Simulation summary

Calculations on the etch step (*N)2(*NH)Si(NH2) + HF(g) + HF(g) → (*N)2SiF(NH2)···*NH2 + HF(g) (HF adding across the Si-N back bond (to *NH), with a second HF as the proton's relay) on β-Si3N4(0001) with 6.0 NH2 and 6.0 NH per nm² (1.50 nm² cell) with r2SCAN+rVV10 (remark: the saddle covers only part of the step) yield a r(Si-F) at the TS, bond formed of 3.78 Å, a r(F-H) at the TS, bond formed of 1.49 Å, a r(N-H) at the TS, bond formed of 1.40 Å, a F–H distance at the saddle point, shorter of two bonds broken by the reaction of 0.96 Å, a F-H interatomic distance at the saddle point, longer of two bonds the reaction breaks of 1.09 Å and a lower bound on the imaginary frequency of the transition state of 162 1/cm.
With r2SCAN+rVV10, we obtain for the etch step (*O)2(*S)SiF + HF(g) + NH3(g) → (*O)(*S)SiF2 + *OH + NH3(g) (HF breaking the Si-O back bond, with NH3 as the proton's relay; S in place of one of the site's O neighbours) on α-cristobalite SiO₂(101) with 4.9 Q3 silanols per nm² (1.63 nm² surface cell) (remark: the saddle covers only a later part of the step) a r(Si-F) at the TS, bond formed of 1.60 Å, a r(N-H) at the TS, bond formed of 1.01 Å, a r(O-H) at the TS, bond formed of 1.04 Å, an interatomic F-H distance in the activated complex (bond cleaved by the reaction) of 2.70 Å, an interatomic N-H distance in the activated complex (bond cleaved by the reaction) of 1.61 Å and an interatomic Si-O distance in the activated complex (bond cleaved by the reaction) of 2.39 Å.